{"compound": "monoclinic gallium(III) oxide", "system": "substitutional nitrogen impurity at the oxygen site paired with a substitutional tin impurity at the gallium site, most favourable atomic arrangement for each defect charge", "method": "r²SCAN", "remark": "its two charges lie on unlike sites or axes; not checked against measurements", "donor level (+/0) above Ev [eV]": 0.98, "dε(+1/0)/dP, referenced to the VBM [meV/GPa]": 5, "pressure coefficient of the (+1/0) transition level relative to the conduction band, as depth below the CBM [meV/GPa]": 40}